r²SCAN+rVV10 run on MnPtS4 in C2/m, at 600 K finished: lattice thermal conductivity (a) = 4.8 W/(m K), lattice thermal conductivity (b) = 32 W/(m K), lattice thermal conductivity (c) = 18 W/(m K)
r²SCAN + spin-orbit coupling run on MgZrN2 in R-3m, no. 166 finished: undoped Seebeck coefficient with scattering by density of states (900 K) = -743 μV/K